rev-vdW-DF2 run on Hf5Si4 [P63/mcm], As_Si (8-fold site), 6.25% As finished: electronic density of states near the Fermi level (within about 0.4 eV) = 0.406 states/eV per atom
r2SCAN run on Sn3In2Ba3 [P21/m], Bi_Sn (9-fold site), 1 in 12 finished: electronic density of states near the Fermi level (within about 0.4 eV) = 0.410 states/eV per atom
HISS run on Ba4SbS2 [P21/m] finished: electronic density of states near the Fermi level (within about 0.4 eV) = 0.488 states/eV per atom
MGGAC run on AlPt2Mg [P4/mmm], neutral Pt_Al, 32-atom cell finished: electronic density of states near the Fermi level (within about 0.4 eV) = 0.243 states/eV per atom
r2SCAN run on Sc6Sb5Se [C2/m], neutral V_Sb (site 1 of 3), 36-atom cell finished: electronic density of states near the Fermi level (within about 0.4 eV) = 0.355 states/eV per atom
r2SCAN run on Mo5Ta3 [Im-3m], neutral H_i, 32-atom cell finished: electronic density of states near the Fermi level (within about 0.4 eV) = 0.527 states/eV per atom
HSE06 run on Sc2ZrNiCu2Al3 [Amm2] finished: electronic density of states near the Fermi level (within about 0.4 eV) = 0.495 states/eV per atom
HSE06 run on PdZr2Hf [P4/mmm], Cu_Pd, 1 in 8 finished: electronic density of states near the Fermi level (within about 0.4 eV) = 0.769 states/eV per atom
vdW-DF3-opt2 run on Y3Ir7Ni2 [C2/m] finished: electronic density of states near the Fermi level (within about 0.4 eV) = 0.812 states/eV per atom
PBEsol run on AuPd4Ca5 [P4/mmm] finished: electronic density of states near the Fermi level (within about 0.4 eV) = 0.373 states/eV per atom
LAK run on NbTi4ZrN6 [P2/m], neutral V_Ti (site 1 of 2), 24-atom cell finished: electronic density of states near the Fermi level (within about 0.4 eV) = 0.351 states/eV per atom
PBEsol run on L12 Ni3Mn, Sc_Ni, 1 in 24 finished: electronic density of states near the Fermi level (within about 0.4 eV) = 1.046 states/eV per atom, electron spin polarization in an energy window around EF = 17.36 %, maximum spin magnetic moment on a single atom = 3.100 μ_B
r2SCAN-L run on VS [P-6m2], neutral Vac_V, 36-atom cell finished: electronic density of states near the Fermi level (within about 0.4 eV) = 0.704 states/eV per atom
HSE06 run on Ti5Se4 [I4/m], Bi_Ti (7-fold site), 10% Bi finished: electronic density of states near the Fermi level (within about 0.4 eV) = 0.446 states/eV per atom
LDA run on MgNi6P4 [P-6m2] finished: electronic density of states near the Fermi level (within about 0.4 eV) = 0.515 states/eV per atom
LDA run on GaV4Ge [P4/mmm], Sn_Ge, 1 in 4 finished: electronic density of states near the Fermi level (within about 0.4 eV) = 0.802 states/eV per atom